Calculated properties

With r2SCAN on r2SCAN+rVV10 geometries, we obtain for a C atom (in a molecule with no bond to the surface; bonded to 3 H and C) of intact adsorbed EtI on amorphous SiO2 with 4.1 OH per nm² (coverage 0.69 per nm²) (remark: one small patch, and a learned potential made the glass; the surface is metastable, as it has a lower form) a Bader charge on C in the ground state of 0.00 e, a QTAIM charge of C in the presence of the core hole, including the hole's charge of -1.12 e and an increase in the adsorbate's Bader electron population with the core hole (an overestimate of the charge transfer) of 0.07.